Simulation summary

Sn$_{2}$Ge$_{5}$Pb (R3m) by HSE03 => density of states within about 0.2 eV of the Fermi energy 0.082 states/eV per atom